{"compound": "monoclinic HfO2", "space_group": "P21/c", "system": "vacancy of O, charge -1, spin 1/2, on the O site with 4 Hf at a mean 2.20 Å, about C1 symmetry, nucleus: Hf with 6 O at 2.02 to 2.29 Å, 3.27 Å from the atom with the most spin", "method": "PBEsol on HSE06 geometries", "remark": "hardly checked against measurements for such a metal; the orbital term is left out, and may be large; the isotropic part lacks core polarization", "¹⁷⁷Hf Fermi contact hyperfine interaction [MHz]": 4.77, "dipolar ¹⁷⁷Hf hyperfine coupling constant T (A∥ = a_iso + 2T) [MHz]": 3.51}
{"compound": "HfZrO4", "space_group": "Pc", "system": "Ti on Hf's site, polar orthorhombic phase, Hf and Zr in alternate (001) planes, charge -2, spin 1, about C1 symmetry, nucleus: Hf with 7 O at 2.06 to 2.29 Å, 3.53 Å from the atom with the most spin", "method": "r²SCAN on HSE06 geometries", "remark": "hardly checked against measurements for such a metal; the isotropic part lacks core polarization", "¹⁷⁷Hf Fermi contact hyperfine interaction [MHz]": 2.82, "dipolar ¹⁷⁷Hf hyperfine coupling constant T (A∥ = a_iso + 2T) [MHz]": 0.12}
{"compound": "InGaZnO₄ (indium gallium zinc oxide)", "space_group": "P2/m, monoclinic", "system": "oxygen interstitial paired with hafnium substituting for indium (Oᵢ–Hf_In), Ga and Zn ordered in rows, charge +2, spin 1/2, on the In site with 6 O at a mean 2.19 Å, about Cs symmetry, nucleus: Hf with 7 O at 2.04 to 2.30 Å, part of the defect, 2.3 Å from the atom with the most spin", "method": "DFT-HSE06", "remark": "the isotropic part lacks core polarization", "¹⁷⁷Hf Fermi contact hyperfine interaction [MHz]": -7.84, "dipolar ¹⁷⁷Hf hyperfine coupling constant T (A∥ = a_iso + 2T) [MHz]": -0.55}
{"compound": "HfSiO4", "space_group": "I41/amd", "system": "N on O's site, charge +2, spin 1/2, about C1 symmetry, nucleus: Hf with 8 O at 2.03 to 2.49 Å, 3.4 Å from the atom with the most spin", "method": "PBEsol on HSE06 geometries", "remark": "a lower, rearranged state exists; the isotropic part lacks core polarization", "¹⁷⁷Hf Fermi contact hyperfine interaction [MHz]": 5.45, "dipolar ¹⁷⁷Hf hyperfine coupling constant T (A∥ = a_iso + 2T) [MHz]": 1.19}